ordered CoBr$_{2.5}$Cl$_{0.5}$ (Amm2, #38) was studied in rev-vdW-DF2, where its E$_{mix}$ (ref. CoCl$_{3}$ and CoBr$_{3}$, both P63/mcm) equals 0.118 meV per atom.